DFT results

isolated neutral Cr–Ag diatomic system, lowest electronic state found, relative to the separate atoms | scalar-relativistic ωB97M-V (remark: not checked against measurements) | interaction energy (1.2 Å apart): 54.30 eV | interaction energy (1.3 Å apart): 36.37 eV | interaction energy (1.4 Å apart): 23.67 eV | interaction energy (1.5 Å apart): 15.40 eV | interaction energy (1.6 Å apart): 9.936 eV | interaction energy (1.8 Å apart): 3.617 eV
an isolated pair of neutral Se and Cs atoms, lowest electronic state found, relative to the separate atoms | scalar-relativistic MP2 (remark: not checked against measurements) | interaction energy (1.3 Å apart): 73.59 eV | interaction energy (1.4 Å apart): 50.32 eV | interaction energy (1.5 Å apart): 34.28 eV | interaction energy (1.6 Å apart): 23.30 eV | interaction energy (1.8 Å apart): 10.50 eV | interaction energy (2 Å apart): 4.003 eV
an isolated pair of neutral V and Hg atoms, lowest electronic state found, relative to the separate atoms | scalar-relativistic r2SCAN (remark: not checked against measurements; r2SCAN's free V atom has a configuration that isn't the lowest in CCSD(T)) | interaction energy (1 Å apart): 170.7 eV | interaction energy (1.1 Å apart): 110.7 eV | interaction energy (1.2 Å apart): 73.15 eV | interaction energy (1.3 Å apart): 48.97 eV | interaction energy (1.4 Å apart): 32.90 eV | interaction energy (1.5 Å apart): 22.09 eV
isolated neutral Ti–Cr diatomic system, lowest electronic state found, relative to the separate atoms | scalar-relativistic CCSD(T) (remark: not checked against measurements) | interaction energy (0.25 Å apart): 6178.7 eV | interaction energy (0.3 Å apart): 3977.5 eV | interaction energy (0.35 Å apart): 2659.0 eV | interaction energy (0.4 Å apart): 1852.9 eV | interaction energy (0.45 Å apart): 1343.1 eV | interaction energy (0.5 Å apart): 1001.7 eV
an isolated pair of neutral Ti and Ni atoms, lowest electronic state found, relative to the separate atoms | scalar-relativistic Hartree-Fock (remark: not checked against measurements) | interaction energy (1.1 Å apart): 42.69 eV | interaction energy (1.2 Å apart): 27.64 eV | interaction energy (1.3 Å apart): 18.83 eV | interaction energy (1.4 Å apart): 13.70 eV | interaction energy (1.5 Å apart): 10.53 eV | interaction energy (1.6 Å apart): 8.138 eV
isolated neutral Cl–Y diatomic system, lowest electronic state found, relative to the separate atoms | scalar-relativistic CCSD(T) (remark: not checked against measurements) | interaction energy (0.7 Å apart): 449.7 eV | interaction energy (0.8 Å apart): 294.7 eV | interaction energy (0.9 Å apart): 194.7 eV | interaction energy (1 Å apart): 128.2 eV | interaction energy (1.2 Å apart): 56.99 eV | interaction energy (1.3 Å apart): 37.89 eV
isolated neutral Cu–Hg diatomic system, lowest electronic state found, relative to the separate atoms | scalar-relativistic LDA (remark: not checked against measurements) | interaction energy (0.8 Å apart): 478.3 eV | interaction energy (0.9 Å apart): 292.9 eV | interaction energy (1 Å apart): 184.2 eV | interaction energy (1.1 Å apart): 117.3 eV | interaction energy (1.2 Å apart): 74.94 eV | interaction energy (1.3 Å apart): 47.61 eV
isolated neutral Y–Cd diatomic system, lowest electronic state found, relative to the separate atoms | scalar-relativistic CCSD(T) (remark: not checked against measurements) | interaction energy (0.45 Å apart): 3737.4 eV | interaction energy (0.5 Å apart): 2726.8 eV | interaction energy (0.6 Å apart): 1565.5 eV | interaction energy (0.7 Å apart): 941.3 eV | interaction energy (0.8 Å apart): 564.3 eV | interaction energy (0.9 Å apart): 342.6 eV
isolated neutral P–Ti diatomic system, lowest electronic state found, relative to the separate atoms | scalar-relativistic LDA (remark: not checked against measurements) | interaction energy (1.6 Å apart): -0.139 eV | interaction energy (1.8 Å apart): -3.644 eV | interaction energy (2 Å apart): -4.647 eV
isolated neutral He–Mn diatomic system, lowest electronic state found, relative to the separate atoms | scalar-relativistic MP2 (remark: not checked against measurements) | interaction energy (3.25 Å apart): 0.043 eV
an isolated pair of neutral He and Bi atoms, lowest electronic state found, relative to the separate atoms | scalar-relativistic PBE0 (remark: not checked against measurements) | interaction energy (0.1 Å apart): 10044.7 eV | interaction energy (0.125 Å apart): 6830.3 eV | interaction energy (0.15 Å apart): 4853.5 eV | interaction energy (0.2 Å apart): 2709.8 eV | interaction energy (0.25 Å apart): 1686.4 eV | interaction energy (0.3 Å apart): 1124.8 eV
an isolated pair of neutral Al and Rb atoms, lowest electronic state found, relative to the separate atoms | scalar-relativistic Hartree-Fock (remark: not checked against measurements) | interaction energy (0.5 Å apart): 1015.5 eV | interaction energy (0.6 Å apart): 579.3 eV | interaction energy (0.7 Å apart): 346.5 eV | interaction energy (0.8 Å apart): 223.1 eV | interaction energy (0.9 Å apart): 152.3 eV | interaction energy (1 Å apart): 107.6 eV
isolated neutral Mn–Y diatomic system, lowest electronic state found, relative to the separate atoms | scalar-relativistic r2SCAN (remark: not checked against measurements) | interaction energy (0.25 Å apart): 10021.6 eV | interaction energy (0.3 Å apart): 6657.8 eV | interaction energy (0.35 Å apart): 4426.0 eV | interaction energy (0.4 Å apart): 3054.7 eV | interaction energy (0.45 Å apart): 2192.6 eV | interaction energy (0.5 Å apart): 1608.4 eV
isolated neutral Sr–Hg diatomic system, lowest electronic state found, relative to the separate atoms | scalar-relativistic MP2 (remark: not checked against measurements) | interaction energy (2.8 Å apart): 0.561 eV | interaction energy (3 Å apart): 0.231 eV | interaction energy (3.25 Å apart): 0.029 eV | interaction energy (3.5 Å apart): -0.055 eV
isolated neutral Zr–Cd diatomic system, lowest electronic state found, relative to the separate atoms | scalar-relativistic Hartree-Fock (remark: not checked against measurements) | interaction energy (0.7 Å apart): 960.6 eV | interaction energy (0.8 Å apart): 571.4 eV | interaction energy (0.9 Å apart): 346.2 eV | interaction energy (1 Å apart): 217.5 eV | interaction energy (1.1 Å apart): 141.4 eV | interaction energy (1.2 Å apart): 94.45 eV
isolated neutral In–Sb diatomic system, lowest electronic state found, relative to the separate atoms | scalar-relativistic MP2 (remark: not checked against measurements) | interaction energy (1.6 Å apart): 19.91 eV | interaction energy (1.8 Å apart): 7.722 eV | interaction energy (2 Å apart): 2.320 eV | interaction energy (2.2 Å apart): 0.077 eV | interaction energy (2.4 Å apart): -0.826 eV | interaction energy (2.6 Å apart): -1.204 eV
isolated neutral Se–Pb diatomic system, lowest electronic state found, relative to the separate atoms | scalar-relativistic Hartree-Fock (remark: not checked against measurements; lacks spin-orbit coupling, which matters here) | interaction energy (1.8 Å apart): 5.923 eV | interaction energy (2 Å apart): 0.582 eV | interaction energy (2.2 Å apart): -1.483 eV
an isolated pair of neutral Ga and Tl atoms, lowest electronic state found, relative to the separate atoms | scalar-relativistic PBE0 (remark: not checked against measurements; lacks spin-orbit coupling, which matters here) | interaction energy (1.8 Å apart): 5.248 eV | interaction energy (2 Å apart): 1.395 eV | interaction energy (2.2 Å apart): -0.274 eV | interaction energy (2.4 Å apart): -0.931 eV
isolated neutral Ag–Pb diatomic system, lowest electronic state found, relative to the separate atoms | scalar-relativistic Hartree-Fock (remark: not checked against measurements) | interaction energy (0.9 Å apart): 521.1 eV | interaction energy (1 Å apart): 333.3 eV | interaction energy (1.1 Å apart): 218.4 eV
an isolated pair of neutral Fe and I atoms, lowest electronic state found, relative to the separate atoms | scalar-relativistic PBE0 (remark: not checked against measurements) | interaction energy (0.3 Å apart): 8567.4 eV | interaction energy (0.35 Å apart): 5789.7 eV | interaction energy (0.4 Å apart): 4055.1 eV | interaction energy (0.45 Å apart): 2918.5 eV | interaction energy (0.5 Å apart): 2095.5 eV | interaction energy (0.6 Å apart): 1124.1 eV
isolated neutral Ca–Mo diatomic system, lowest electronic state found, relative to the separate atoms | scalar-relativistic MP2 (remark: not checked against measurements) | interaction energy (1.4 Å apart): 20.57 eV | interaction energy (1.5 Å apart): 12.91 eV | interaction energy (1.6 Å apart): 8.162 eV | interaction energy (2.4 Å apart): 0.853 eV | interaction energy (2.6 Å apart): 0.176 eV | interaction energy (2.8 Å apart): -0.197 eV
isolated neutral Cu–Pb diatomic system, lowest electronic state found, relative to the separate atoms | scalar-relativistic LDA (remark: not checked against measurements) | interaction energy (0.35 Å apart): 8307.1 eV | interaction energy (0.4 Å apart): 5696.5 eV | interaction energy (0.45 Å apart): 4030.6 eV | interaction energy (0.5 Å apart): 2895.9 eV | interaction energy (0.6 Å apart): 1526.1 eV | interaction energy (0.7 Å apart): 851.7 eV
isolated neutral Na–Sn diatomic system, lowest electronic state found, relative to the separate atoms | scalar-relativistic CCSD(T) (remark: not checked against measurements) | interaction energy (2 Å apart): 1.548 eV | interaction energy (2.2 Å apart): 0.087 eV | interaction energy (2.4 Å apart): -0.693 eV
isolated neutral Mn–Xe diatomic system, lowest electronic state found, relative to the separate atoms | scalar-relativistic Hartree-Fock (remark: not checked against measurements) | interaction energy (3.5 Å apart): 0.288 eV | interaction energy (3.75 Å apart): 0.177 eV
isolated neutral Mn–Cs diatomic system, lowest electronic state found, relative to the separate atoms | scalar-relativistic LDA (remark: not checked against measurements) | interaction energy (1.3 Å apart): 43.91 eV | interaction energy (1.4 Å apart): 28.45 eV | interaction energy (1.5 Å apart): 18.37 eV | interaction energy (1.6 Å apart): 11.78 eV | interaction energy (1.8 Å apart): 4.794 eV | interaction energy (2 Å apart): 2.067 eV
an isolated pair of neutral Tc and Ir atoms, lowest electronic state found, relative to the separate atoms | scalar-relativistic LDA (remark: not checked against measurements) | interaction energy (0.8 Å apart): 666.3 eV | interaction energy (0.9 Å apart): 391.2 eV | interaction energy (1 Å apart): 232.1 eV
an isolated pair of neutral Na and Kr atoms, lowest electronic state found, relative to the separate atoms | scalar-relativistic CCSD(T) (remark: not checked against measurements) | interaction energy (0.2 Å apart): 7618.1 eV | interaction energy (0.25 Å apart): 4797.2 eV | interaction energy (0.3 Å apart): 3146.0 eV | interaction energy (0.35 Å apart): 2140.7 eV | interaction energy (0.4 Å apart): 1511.3 eV | interaction energy (0.45 Å apart): 1105.1 eV
isolated neutral Ti–Pd diatomic system, lowest electronic state found, relative to the separate atoms | scalar-relativistic CCSD(T) (remark: not checked against measurements) | interaction energy (1.3 Å apart): 24.86 eV | interaction energy (1.4 Å apart): 13.98 eV | interaction energy (1.5 Å apart): 7.259 eV | interaction energy (1.6 Å apart): 3.173 eV | interaction energy (1.8 Å apart): -0.684 eV
an isolated pair of neutral Cr and La atoms, lowest electronic state found, relative to the separate atoms | scalar-relativistic ωB97M-V (remark: not checked against measurements) | interaction energy (0.3 Å apart): 8383.8 eV | interaction energy (0.35 Å apart): 5660.2 eV | interaction energy (0.4 Å apart): 3977.2 eV | interaction energy (0.45 Å apart): 2843.2 eV | interaction energy (0.5 Å apart): 2032.9 eV | interaction energy (0.6 Å apart): 1091.1 eV
isolated neutral C–Xe diatomic system, lowest electronic state found, relative to the separate atoms | scalar-relativistic CCSD(T) (remark: not checked against measurements) | interaction energy (0.15 Å apart): 10575.4 eV | interaction energy (0.2 Å apart): 6131.0 eV | interaction energy (0.25 Å apart): 3803.3 eV | interaction energy (0.3 Å apart): 2508.6 eV | interaction energy (0.35 Å apart): 1751.7 eV | interaction energy (0.4 Å apart): 1274.0 eV
an isolated pair of neutral He and Rh atoms, lowest electronic state found, relative to the separate atoms | scalar-relativistic CCSD(T) (remark: not checked against measurements; less sure, as one determinant describes the pair poorly) | interaction energy (1.3 Å apart): 2.969 eV
isolated neutral Be–Al diatomic system, lowest electronic state found, relative to the separate atoms | scalar-relativistic PBE0 (remark: not checked against measurements) | interaction energy (0.05 Å apart): 10732.4 eV | interaction energy (0.07 Å apart): 6874.7 eV | interaction energy (0.1 Å apart): 4113.7 eV | interaction energy (0.125 Å apart): 2896.1 eV | interaction energy (0.15 Å apart): 2134.1 eV | interaction energy (0.2 Å apart): 1283.2 eV